First-principles data

compound, symmetry, case, functional, result
TiV2Tc3, Cmmm, -, r2SCAN, mean atomic volume 14.0 A^3/atom
Mg₂BeAsBrCl₂, P-3m1, -, G0W0 with spin-orbit coupling, calculated band gap 2.79 eV
TlBa7V16O40(SeO3)8, Pm, -, r2SCAN, magnetic moment 0.00 μB/atom
ordered Na₀.₄Li₁.₆O, P4/nmm, -, r2SCAN, density 2.30 g cm⁻³; E_compound − E_competing phases 7 meV atom⁻¹; cohesive energy per atom 3.78 eV/atom
Cs2RbIn2AlSe6, C2, -, r2SCAN+rVV10, shear elastic modulus 11 GPa; Young modulus 29 GPa
intermetallic TiNbAl₂(021) surface, Cmmm, -, r2SCAN, work function φ 4.47 eV
CeBC, Cmcm, -, r2SCAN, shear elastic modulus 90 GPa; Young modulus 221 GPa
Zn3Se2S, Cc, (33-1) surface, r2SCAN+rVV10, surface energy 0.60 J m-2